First-principles data

C$_5$H$_5$N$_5$ (P2$_1$/c, no. 14) | r2SCAN+rVV10 | hole mass (along c): 2.8 m_e | hole mass (along b): 4.2 m_e
BaAg$_2$GeSe$_3$S (P1, no. 1) | r2SCAN+rVV10 | hole mass (at 12° from the normal to the ab plane): 0.33 m_e | hole mass (at 14° from [1−10]): 0.36 m_e | hole mass (at 9° from [110]): 0.67 m_e
10H-carborundum (P3m1, no. 156) | r2SCAN | hole mass (in the ab plane): 1.2 m_e | hole mass (along c): 2.4 m_e [measured: SiC (4H, P63mc): hole mass 0.66 m_e (in the basal plane, uppermost valence band, optically detected cyclotron resonance), hole mass 1.75 m_e (along c)]
C14H12Br2O2 (C2/c) | r2SCAN+rVV10 | hole mass (at 6° from a): 5.0 m_e | hole mass (along b): 11 m_e | hole mass (at 6° from the normal to the ab plane): 20 m_e
BaGeV2O8 (P-3) | r2SCAN | hole mass (in the ab plane): 3.5 m_e | hole mass (along c): 2.6 m_e
Cs$_3$MnF$_6$ (I4/mmm, no. 139) | r2SCAN+U | hole mass (in the ab plane): 17 m_e | hole mass (along c): 1.0 m_e
C$_{17}$H$_{19}$IrOS (P$\bar{1}$, no. 2) | r2SCAN+rVV10 | hole mass (at 8° from a): 9.5 m_e | hole mass (at 10° from the normal to the ac plane): 18 m_e
KSrZnF$_6$ (Imma, no. 74) | r2SCAN | hole mass (along a): 1.4 m_e | hole mass (along c): 9.5 m_e | hole mass (along b): 10 m_e
double perovskite Sr$_2$CuIrO$_6$ | r2SCAN | hole mass (in the ab plane): 1.6 m_e | hole mass (along c): 11 m_e
Bi2ScO4F (P4/mmm) | r2SCAN | hole mass (in the ab plane): 3.2 m_e | hole mass (along c): 0.41 m_e
Mg$_9$Si$_5$ (R$\bar{3}$, no. 148) | r2SCAN | hole mass (in the ab plane): 0.68 m_e | hole mass (along c): 0.15 m_e
Mg$_2$Cd$_2$O$_3$(OH)$_2$ (P$\bar{3}$m1, no. 164) | r2SCAN+rVV10 | hole mass (in the ab plane): 2.0 m_e
GdAt2Br (C2/m) | r2SCAN+rVV10 | hole mass (at 2° from [101]): 0.49 m_e | hole mass (along b): 1.6 m_e | hole mass (at 4° from [10−1]): 1.9 m_e
C$_6$H$_8$Cu$_2$I$_2$N$_2$ (P$\bar{1}$, no. 2) | r2SCAN+rVV10 | hole mass (at 7° from b): 3.0 m_e | hole mass (at 15° from a): 7.8 m_e | hole mass (at 3° from the normal to the ab plane): 45 m_e
Li$_2$CoMn(PO$_4$)$_2$ (P2$_1$/m, no. 11) | r2SCAN+U | hole mass (along b): 15 m_e | hole mass (along a): 23 m_e
ZnZr(SO4)3 (R3c) | r2SCAN | hole mass (in the ab plane): 8.7 m_e | hole mass (along c): 5.1 m_e
LuBi2O4Br (P4/mmm) | r2SCAN | hole mass (in the ab plane): 1.1 m_e | hole mass (along c): 0.94 m_e
NaNiAsO$_4$ (R$\bar{3}$, no. 148) | r2SCAN+U | hole mass (in the ab plane): 9.3 m_e | hole mass (along c): 21 m_e
YBiO2I2 (P4mm) | r2SCAN+rVV10 | hole mass (in the ab plane): 0.48 m_e
C$_5$H$_6$N$_2$NiO$_6$ (P$\bar{1}$, no. 2) | r2SCAN+U+rVV10 | hole mass (along c): 0.66 m_e | hole mass (at 17° from b): 19 m_e
C$_{26}$H$_{32}$N$_6$NiO$_8$ (P$\bar{1}$, no. 2) | r2SCAN+rVV10 | hole mass (along b): 1.1 m_e | hole mass (normal to the bc plane): 14 m_e | hole mass (at 12° from the normal to the ab plane): 36 m_e
CuF$_2$·2H$_2$O (C2/m, no. 12) | r2SCAN+rVV10 | hole mass (at 5° from c): 6.7 m_e
GeO$_2$ (germanium oxide) (C2, no. 5) | r2SCAN | hole mass (at 2° from c): 2.3 m_e | hole mass (at 2° from the normal to the bc plane): 18 m_e | hole mass (along b): 21 m_e
NaInAs (C2/m, no. 12) | r2SCAN+rVV10 | hole mass (at 22° from c): 0.21 m_e | hole mass (along b): 1.5 m_e | hole mass (at 6° from [101]): 1.5 m_e